Calculated properties

* Nb$_2$N (space group P-31m, trigonal), Y diffusion by exchange with a vacancy, occupying the Nb lattice site, associated with a missing Nb atom: r2SCAN meta-GGA yttrium Bader net charge in the minimum-energy state 1.49 e, magnetic moment of Y in the lowest-energy state 0 μ_B, ΔV$_{rel}$ (ground state) 2.3 Å^3, shortest Y–N interatomic distance in the most stable configuration 2.27 Å
* Y atom dissolved interstitially in amorphous Ru$_{70}$Ta$_{30}$, initially placed in the largest voids and relaxed, averaged over sites: r2SCAN meta-GGA (remark: a learned potential made the glass) Bader charge of Y at the transition state of the easiest hop 1.47 e, Bader atomic volume of Y at the saddle point of the lowest-barrier jump 13.2 Å^3, magnetic moment of Y at the saddle point of the jump with the lowest migration barrier 0 μ_B, Y nearest-neighbor distance in the transition state of the easiest hop 2.61 Å
* monoclinic ZrO$_2$, Y$_\text{Zr}$-Y$_\text{Zr}$ associate, charge 0, atom: Y with 6 O at 2.16 to 2.31 Å, part of the defect: r2SCAN meta-GGA ground-state partial charge on yttrium from Bader analysis 2.21 e
* Y at an Ta site in a-Cu$_{50}$Ta$_{50}$, average over sites: r2SCAN meta-GGA (remark: a learned potential made the glass) Bader effective charge of Y, positive for electron loss 1.36 e, V$_{Bader}$(Y) 14.1 Å^3, magnetic moment of the yttrium atom, m(Y) 0 μ_B, nearest-neighbor distance of Y 2.63 Å